Simulation summary

Formula	Space group	Case	Theory	Atomic volume [Å³ per atom]
Si$_{4}$Ge$_{3}$C	P$\bar{4}$3m	-	DFT (r2SCAN)	18
ordered Hf$_{0.75}$Ti$_{0.25}$H$_{2}$	I4/mmm	-	DFT (LDA)	8
Na$_{8}$SO$_{3}$	Pm$\bar{3}$m	-	DFT (PBEsol)	16
SnHfO$_{4}$	Cmmm	-	DFT (PBEsol)	12
TiWHfC	P$\bar{6}$m2	-	DFT (r2SCAN)	15
ordered Zn$_{0.25}$Hg$_{0.75}$Te	P$\bar{4}$3m	-	PET-OMAD-S (machine-learned potential)	33
TaMo	Cmmm	-	PET-OMAD-S (machine-learned potential)	16
MgCNi3	Pm-3m	-3% biaxial strain in the (001) plane	DFT (LDA)	10